First-principles data

According to r²SCAN, Li2HgBr4 (I-42m) (at 0.5 gigapascals) has a lattice constant a of 5.843 Å, a lattice constant c of 11.57 Å, a density of 4.489 g/cm³ and a mean distance to the nearest neighbour of 2.531 Å.
According to r2SCAN+rVV10, Ga3Al4P6As (R3m) has a hole mass (harmonic mean over directions) of 0.296 m_e.
According to GGA-PBEsol, Ti6MoWGe4 (C2/m) has a formation energy of -0.5 eV per atom.
According to r²SCAN, HfTa3Ga4Sb4 (I4mm) has a theoretical band gap of 0.0 eV.
According to PET-OMat-S+D3(BJ) (machine-learned potential), RbCdSbBr6 (P312) has a volume of 37 Å³ per atom.
According to HSE, Ca2AuN (R3m) has a theoretical smallest direct gap of 1.192 eV.
According to GGA-PBEsol, Li4Cl3Br (Pm-3m) (+2.4% equibiaxial strain in (001)) has a volume of 18 Å³ per atom.
According to r²SCAN, Mg2Zn4S3Te3 (P3m1) has a lowest optical phonon at the zone centre (negative if imaginary) of 27.60 cm⁻¹, a mean lattice thermal conductivity at 300 K of 5.378 W/(m K), a lattice thermal conductivity across the c axis at 300 K of 6.418 W/(m K) and a mean lattice thermal conductivity at 300 K with a single isotope of each element of 5.536 W/(m K).